{"compound": "chalcopyrite silver indium selenide", "space_group": "I-42d, tetragonal", "system": "Se 3d core electrons, reference: 2H-NbSe2, in space group 194", "method": "r²SCAN", "binding energy from the valence band top [eV]": 53.72, "binding energy shift [eV]": 0.62, "initial state part of the shift [eV]": 0.12, "screening part of the shift [eV]": 0.50}
{"compound": "beta-diplatinum silicide", "system": "Si 2p core electrons, reference: silicon, in space group 227", "method": "r²SCAN", "binding energy from the Fermi level [eV]": 100.09, "binding energy shift [eV]": 1.30, "initial state part of the shift [eV]": 1.49, "screening part of the shift [eV]": -0.19}